Calculations on RbI$_{3}$(010) in Pnma, #62 (13.1 Å thick) with HISS yield an ionization potential of 6.84 eV. Calculations on a film with its surfaces parallel to the (010) planes of Sc$_{7}$Rh$_{2}$Se$_{2}$ (≈14-Å-thick layer with the outermost Rh substituted by Ru, indices in the ordered crystal's lattice basis) with DFT-PBEsol yield a density of states within about 0.2 eV of the Fermi level of 0.875 states/eV per atom. With v2-sregTM, we obtain for Ta$_{2}$WMo(110) in P4mm, #99 (4.5 Å thick) a work function of 4.68 eV. With DFT (r2SCAN), we obtain for Sc$_{4}$CoPd$_{2}$Zn(10-10) in R-3m, #166 (6.6 Å thick) a theoretical band gap of 0.00 eV.